{"compound": "a-Ta2O5 slab with 4.7 surface OH per nm²", "system": "reaction [C5H7O2]* + Ru(EtCp)2 → EtCp* + [C5H7O2]Ru(EtCp)* (Ru(EtCp)2 = bis(ethylcyclopentadienyl)ruthenium) at a full inhibitor layer of acetylacetone (enol) (bound by Hacac + OH* → C5H7O2* + H2O; 3.1 per nm²), 1.27 nm² periodic slab, gas held at 10 Pa", "method": "transition-state theory on ωB97M-V//r2SCAN+rVV10", "remark": "not checked against measurements; a higher saddle may lie on the way; crowded by its periodic images; from a constrained structure, not a true saddle; one patch of a glass that a learned potential made; the constraint may raise the top; the product can fall back, so it assumes a further step that takes 1 s; the slab has a lower form; with estimated vibrations", "log10 of the net rate per site in s⁻¹, ignoring competing reactions (150 °C)": -46.0, "log10 of the net rate per site in s⁻¹, ignoring competing reactions (250 °C)": -39.5, "log10 of the net rate per site in s⁻¹, ignoring competing reactions (350 °C)": -35.6}
{"compound": "hydroxylated α-Al2O3(0001) (15.3 bridging OH/nm²)", "system": "F atom (bonded to Mo) of intact adsorbed MoF6, surface coverage 0.73 nm⁻²", "method": "PBEsol ΔSCF on r2SCAN+rVV10 geometries", "remark": "its lab check passed, but had no case like this; a bond of the surface opens; less sure, as electrons probably drifted into a level that the hole pulls down; a charge-transfer final state, so the main line may lie higher", "core-level F 1s binding energy (from the vacuum level of the adsorbate-free surface, calibrated to one measured line) [eV]": 689.24}
{"compound": "amorphous indium-gallium oxide (1:5 In:Ga)", "system": "Ga atom (bonded to 4 O; to 5 O without the defect; 3.90 Å from the defect) at interstitial H (charge +1; as a hydroxyl; nearest metals In at 2.4 Å, Ga at 2.5 Å, In at 2.6 Å, Ga at 3.0 Å and Ga at 3.4 Å)", "method": "LAK on r2SCAN geometries", "remark": "such values missed their lab check; a learned potential made the glass", "quadrupole coupling C_Q of ⁷¹Ga [MHz]": 16.2}
{"compound": "diamond (C)", "system": "Mg at a substitutional site (MgC)", "method": "HSE06", "highest stable charge [e]": 1, "lowest stable charge [e]": -2}
{"compound": "HCl-treated amorphous HfO2 with 5.0 HCl/nm² adsorbed on a surface that started with 6.7 OH/nm²", "system": "surface area of 1.20 nm² per cell", "method": "r2SCAN+rVV10", "remark": "a rebuilt layer, which a real surface needn't reach; one patch of a glass that a learned potential made", "number of broken back bonds in the cell": 5}
{"compound": "SiOCH model surface of methylated a-SiO2 (2.8 Si-CH3/nm², 1.4 OH/nm²)", "system": "reaction O-H* + SiH3Cl → O-SiH3* + HCl, 1.45 nm² periodic slab, gas held at 10 Pa", "method": "transition-state theory on r2SCAN+rVV10", "remark": "not checked against measurements; one patch of a glass that a learned potential made; the slab may have a lower form", "Arrhenius activation energy of desorption of the gaseous product (250 °C) [eV]": 0.17, "log10 of the prefactor of desorption of the gaseous product in s⁻¹ (250 °C)": 14.6, "log10 of the rate constant of desorption of the gaseous product in s⁻¹ (250 °C)": 13.0}
{"compound": "Ag", "space_group": "Fm-3m", "system": "Mg substituting for Ag at an intrinsic stacking fault (ISF) on (111)", "method": "PBEsol on rescaled r2SCAN geometries (VASP)", "remark": "not checked against measurements", "segregation energy (on the site nearest the fault plane, negative if bound) [eV]": -0.020}
{"compound": "oxygen vacancy with incorporated hydrogen near the interface between amorphous Al2O3 and the amorphous InGaZnO4 beneath it", "system": "0.6 Å from interface 1 on the amorphous Al2O3 side", "method": "r2SCAN", "remark": "one site in one model; one charge is only metastable; the passivant doesn't stay bonded at the defect; its depth differs with its charge; the same calculation in HSE06 missed its lab check", "transition level above valence band of amorphous InGaZnO4 (+3/+1) [eV]": 2.46}
{"compound": "pristine Ru(0001)", "system": "reaction C4H9S* + NH3 → BuSH + NH2* at a full inhibitor layer of butanethiol (bound by BuSH → C4H9S* + ½ H2; 5.7 per nm²), A = 1.57 nm² per cell", "method": "RPBE//r2SCAN+rVV10", "remark": "r2SCAN+rVV10 missed its lab check on layers' densities and losses; a higher saddle may lie on the way; includes a rearrangement of the surface", "activation barrier (from the adsorbed state) [eV]": 1.53}
{"compound": "a 5-atom W cluster on TiN(111), with a full layer of NH in the places of the next N", "system": "lowest form found, unreacted with the surface", "method": "RPBE", "remark": "the same calculation in r2SCAN+rVV10 missed its lab check; rests on an intact structure that is metastable against reacting with the surface; an idealized termination", "binding energy per atom against isolated adatoms (positive if bound) [eV]": 1.04, "energy per atom relative to the bulk metal [eV]": 2.88, "binding energy per atom against free atoms (positive if bound) [eV]": 4.78, "energy to split into adsorbed clusters of 3 and 2 atoms [eV]": 2.26}
{"compound": "SiClI2(ads) → SiClI(ads) + I(ads) on Ni-terminated δ-Ni2Si(100) (axes b < a < c)", "method": "optB88-vdW//rev-vdW-DF2", "remark": "not checked against measurements; a bond is so stretched that an adsorbate may be little more than its pieces; an adsorbate has partly split", "reaction energy (each species adsorbed separately) [eV]": -0.52}
{"compound": "bare Mo(110) vs. methylated a-SiO2 as a SiOCH model (2.8 nm⁻² Si-CH3, 1.4 nm⁻² OH)", "system": "initial uptake of bis(ethylcyclopentadienyl)ruthenium after the inhibitor acetylacetone (enol) (100 Pa; a layer with a one-molecule gap in each cell wherever it stays), precursor pressure of 10 Pa", "method": "transition-state theory on rev-vdW-DF2//r2SCAN+rVV10 (no better than guessing on published processes)", "remark": "this method missed its lab check on sticking probabilities; first steps on ideal surfaces, not a film's selectivity; one patch of a glass that a learned potential made; the slab may have a lower form; this approach missed its lab check on selectivity; uptake on Mo(110) may be too high; uptake on SiOCH may be too high", "log10 of the uptake rate on Mo(110) over that on SiOCH (250 °C)": 5.1, "log10 of the uptake rate on Mo(110) over that on SiOCH (350 °C)": 3.5}
{"compound": "polar orthorhombic (space group No. 29) HfO2 with Sn on 3.12% of cation sites and uncompensated V_O on 1.56% of the O sublattice", "system": "no applied stress, one quasirandom Hf31SnO63 supercell, single-domain homogeneous reversal, Pbcm-mediated, O crossing from one side of the cation planes to the other", "method": "HSE06 on r2SCAN+rVV10 geometries", "calculated band gap (at the transition state) [eV]": 4.1}
{"compound": "aqueous cleavage of the Ge-Si bond of GeH-Si at a corner of a ten-atom cage cut from silicon and capped with H, as on a (111) face, with Si elsewhere (a cluster model of SiGe) by OH⁻", "system": "extra explicit H2O: 3, etchant: 1 mol/L, pathway: direct, no adduct", "method": "ωB97M-V/SMD//B3LYP-D4", "remark": "this method missed its lab check; the change with temperature is unreliable; ωB97M-V's barriers for Ge and SiGe are far above those from measured etch rates", "Gibbs energy barrier at 80 °C (largest rise from the reactants or any minimum reached first) [kJ/mol]": 138.4, "log10 of the Eyring rate per bond in s⁻¹ (80 °C, 1 mol/L of etchant)": -7.6}
{"compound": "Al3Sc", "space_group": "Pm-3m", "system": "N migration by the interstitial mechanism", "method": "RPBE + harmonic transition-state theory on rescaled r2SCAN geometries and vibrations", "remark": "not checked against measurements", "log10 of the diffusivity in m²/s (100 °C)": -18.9, "log10 of the diffusivity in m²/s (400 °C)": -13.3, "log10 of the diffusivity in m²/s (800 °C)": -10.7, "activation energy of diffusion (Arrhenius slope at 400 °C) [eV]": 0.92, "log10 of the diffusion prefactor D0 in m²/s (400 °C)": -6.4}
{"compound": "orthorhombic Pca2_1 Hf0.5Zr0.5O2 with Al and Si on 12.5% and 6.25% of the cation sites and compensating V_O on 3.12% of the O sites", "system": "0 GPa, Hf13Zr13Al4Si2O62 quasirandom supercell, single configuration", "method": "HSE06 on r2SCAN+rVV10 geometries", "remark": "not checked against measurements; the polar phase is strongly distorted", "calculated band gap (counting any defect levels) [eV]": 4.8}
{"compound": "the aqueous oxidation of the Ge-Si bond of Ge(SiH3)(OH)2-SiH3 (a cluster model of SiGe) by H2O2", "system": "3 further explicit waters, etchant at 1 mol/L, a second alternative to the lowest path found, multistep oxidation", "method": "PBE0-D3(BJ)/SMD//B3LYP-D4", "remark": "this method missed its lab check; ωB97M-V's barriers for Ge and SiGe are far above those from measured etch rates", "Gibbs energy barrier at 25 °C (largest rise from the reactants or any minimum reached first) [kJ/mol]": 84.3}
{"compound": "amorphous gallium-zinc oxide (1:5 Ga:Zn)", "system": "O atom (neighbours Zn at 1.98 Å (which has 3 O), Zn at 1.99 Å (4 O), Zn at 2.01 Å (4 O), Zn at 2.07 Å (4 O); 2.41 Å from the defect) at an O vacancy holding two H (charge +1; as two H on metals; the missing O was bonded to 2 Ga and 1 Zn; nearest metals Ga at 1.7 Å, Zn at 1.8 Å, Ga at 2.9 Å, Zn at 3.5 Å and Zn at 3.5 Å)", "method": "HSE06 on r2SCAN geometries", "remark": "a learned potential made the glass; this form is never the stable one in HSE06", "isotropic ¹⁷O hyperfine coupling [MHz]": -34.3, "principal ¹⁷O hyperfine value (smallest in size) [MHz]": -11.2, "principal ¹⁷O hyperfine value (middle in size) [MHz]": -11.6, "principal ¹⁷O hyperfine value (largest in size) [MHz]": -80.2}
{"compound": "gaseous Hf(NMe2)3(acac)", "system": "acac: acetylacetonato", "method": "PBE0-D3(BJ)", "Hf-N distance (centre to ligand) [Å]": 2.046, "shortest Hf-O distance (centre to ligand) [Å]": 2.152, "longest Hf-O distance (centre to ligand) [Å]": 2.160, "intrinsic atomic orbital charge on the central Hf [e]": 1.46, "Bader charge on the central Hf [e]": 2.56}
{"compound": "single Zr vacancy on Zr4Al3(10-11) (P6/mmm phase, Al/Zr termination)", "system": "most stable of the surface-atom displacements tried in the original surface cell", "method": "RPBE", "remark": "not checked against measurements; may include the magnetism of the slab's underside; uses lower magnetic states in which it wasn't relaxed", "effective formation energy (against the bulk, stoichiometric crystal at 300 °C) [eV]": 0.69}
{"compound": "amorphous InGaZnO_x (In/Ga/Zn molar ratio 1/1/4)", "system": "Zn atom (bonded to 5 O; to 4 O without the defect; 2.59 Å from the defect) at interstitial H (charge -1; as a hydroxyl; nearest metals Zn at 2.5 Å, In at 2.5 Å, Zn at 2.6 Å, Zn at 2.6 Å and In at 2.7 Å)", "method": "HSE06 on r2SCAN geometries", "remark": "such values missed their lab check; a learned potential made the glass; it may ionize in a larger cell; metals trap two of the electrons, and in HSE06 such forms are almost never as stable as charge +1; includes a lasting rearrangement of the glass", "quadrupole coupling C_Q of ⁶⁷Zn [MHz]": 22.4}
{"compound": "clean, dimerized Si0.5Ge0.5(100) with p(2x2) dimer buckling", "system": "surface Si atom (bonded to 2 Si and Ge; 0.9 Å below the surface's top heavy atom)", "method": "PBEsol ΔSCF on r2SCAN+rVV10 geometries", "remark": "one random arrangement of the alloy; less sure, as electrons probably drifted into a level that the hole pulls down", "core-level Si 2p3/2 binding energy (from the vacuum level, calibrated to one measured line) [eV]": 104.35, "core-level Si 2p3/2 binding-energy shift (relative to the substrate's own line) [eV]": 0.05}
{"compound": "TaC", "space_group": "Fm-3m", "system": "W on Ta's site, rich limits set by the pure elements or spontaneous vacancies, ignoring other compounds", "method": "RPBE on r2SCAN geometries", "remark": "not checked against measurements", "solution energy (Ta-rich, W from bulk W) [eV]": 0.87, "solution energy (C-rich, W from bulk W) [eV]": 0.46}
{"compound": "Si3H8* → SiH3SiHSiH3* + H* on the Si-terminated NbSi2(10-12) surface", "method": "rev-vdW-DF2", "remark": "this method missed its lab check; it probably has a faster way to split", "activation barrier from the adsorbed reactant [eV]": 0.19, "energy of the transition state relative to the gas-phase reactant [eV]": -1.33}
{"compound": "β-Si3N4", "space_group": "P63/m", "system": "complex formed by a Si-on-N antisite and a Ti-for-Si substitution (SiN–TiSi), charge +3, Cs symmetry, local vibrational mode: the 2nd highest of 4, mostly of atoms other than the defect's Si, in a phonon gap", "method": "PBEsol at r2SCAN's lattice", "remark": "its lab check passed, but had no case like this", "harmonic wavenumber [cm-1]": 818}
{"compound": "single Pd atom on free-standing ML 1T-SnS2 with a top-bottom S vacancy pair at the shortest possible separation", "system": "landing site, 46 atoms in the sheet supercell", "method": "r2SCAN+rVV10", "highest filled level relative to the vacuum (on the atom's side) [eV]": -6.19, "lowest empty level relative to the vacuum (on the atom's side) [eV]": -4.97}
{"compound": "Lu-doped monoclinic ZrO2 (P21/c) with Lu on 6.25% of cation sites and charge-compensating vacancies on 1.56% of O sites", "system": "0 GPa, Zr30Lu2O63 quasirandom supercell, single configuration", "method": "r2SCAN+rVV10", "mean static permittivity (at fixed strain)": 19.3, "lowest principal static permittivity (at fixed strain)": 16.0, "middle principal static permittivity (at fixed strain)": 20.3, "highest principal static permittivity (at fixed strain)": 21.7}
{"compound": "gaseous InBr3(PMe3)", "system": "name: tribromo(trimethylphosphine)indium", "method": "binary-encounter-Bethe (BEB) theory on Hartree-Fock orbitals with an ωB97M-V threshold", "remark": "not checked against measurements", "electron-impact ionization rate coefficient (Maxwellian electrons, kT = 2 eV) [m³/s]": 7.9e-16, "electron-impact ionization rate coefficient (Maxwellian electrons, kT = 3 eV) [m³/s]": 6.4e-15, "electron-impact ionization rate coefficient (Maxwellian electrons, kT = 5 eV) [m³/s]": 4.1e-14, "electron-impact ionization rate coefficient (Maxwellian electrons, kT = 10 eV) [m³/s]": 2e-13}
{"compound": "gas-phase ion-pair dissociation e⁻ + AuCl(N2) → Au(N2)⁺ (rearranged) + Cl⁻ + e⁻", "method": "r2SCAN-D4//ωB97X-D3(BJ)", "remark": "not checked against measurements", "thermochemical threshold energy at 0 K [eV]": 9.14}
{"compound": "SiCl3I adsorbed on Si-terminated tetragonal WSi2(112)", "method": "rev-vdW-DF2", "zero-point energy change on adsorption [eV]": 0.02, "net Bader charge on the adsorbate [e]": -0.04, "work function change on adsorption (one adsorbate per 1.24 nm²) [eV]": -0.04, "highest harmonic wavenumber of the adsorbate [cm-1]": 575}
{"compound": "SiC", "space_group": "F-43m", "system": "cleavage along the (111) plane, cleavage between adjacent Si and C planes spaced 1.89 Å apart", "method": "r2SCAN", "remark": "may depend on the slab's thickness; on a k-mesh that may miss the band edges", "calculated band gap (rigidly separated, far apart) [eV]": 0.39}
{"compound": "Cl_Si at the (011) twin boundary of MnP-type NiSi", "system": "Si substitutional site, 2.0 Å off the boundary plane, 1 solute/0.66 nm²", "method": "r2SCAN", "remark": "not checked against measurements", "segregation energy from a substitutional site in bulk NiSi (negative if bound) [eV]": -0.37}